First-principles data

We ran r2SCAN on an O atom (bonded to 2 In and 1 Ga at 1.89 to 2.14 Å) in low-density a-InGaZnO4 (ρ = 5.24 g/cm³) (pristine, quenched model 1) (remark: such values missed their lab check; a learned potential made the glass) and found that its quadrupole coupling C_Q of ¹⁷O is 4.84 MHz and its field-gradient asymmetry η is 0.37.